According to DFT (PBEsol), Au3Pd4 [I4/mmm] has a density of states within about 0.2 eV of the Fermi level of 1.012 states/eV per atom. At the DFT-LDA level, Li2AgCl [Cmcm] shows a density of states within about 0.2 eV of the Fermi level of 0.141 states/eV per atom. At the AM05 level, TiV2Cu [P4mm] shows a density of states within about 0.2 eV of the Fermi level of 1.160 states/eV per atom and a mean Fermi velocity of 2.463 10⁵ m/s. According to r2SCAN+SOC, Ti4CdSiC2 [P-6m2] has a density of states within about 0.2 eV of the Fermi level of 0.399 states/eV per atom.